Calculated properties

| Compound | Symmetry | System | Method | Remark | Result |
|---|---|---|---|---|---|
| Ta(HI)NI on N-terminated ε-TaN(10-11) | - | - | rev-vdW-DF2 | some starts fell apart, so it may be short-lived | adsorbate net charge from Bader charge analysis -0.83 e; change in work function due to adsorption of one adsorbate per 1.12 nm² -0.18 eV; highest-frequency harmonic mode of the adsorbate 1761 cm^-1 |
| tungsten tetraboride | P63/mmc | - | r2SCAN+rVV10//rev-vdW-DF2 | not checked against measurements | free energy of formation at 200 °C from harmonic phonons -0.253 eV atom⁻¹; free energy of formation at 300 °C from harmonic phonons -0.253 eV atom⁻¹; free energy of formation at 400 °C from harmonic phonons -0.253 eV atom⁻¹ |
| cubic indium arsenide | F-43m | point defect Ge_As, in the growth that favours it most, with chemical potentials relative to the elements of 0 eV for Ge and -0.72 eV for As | r2SCAN+rVV10 with HSE06 band edges | not checked against measurements | formation energy E_f of the defect with charge 0 for a Fermi level at the top of the valence band 0.93 eV; formation energy E_f of the defect with charge -1 for a Fermi level at the top of the valence band 1.04 eV; defect formation energy at mid-gap 0.83 eV |
| gas-phase fragmentation of the SeCl3⁻ anion to SeCl2⁻ and atomic chlorine | - | - | ωB97M-V//ωB97X-D3(BJ) | not checked against measurements | dissociation energy at 0 K 2.60 eV |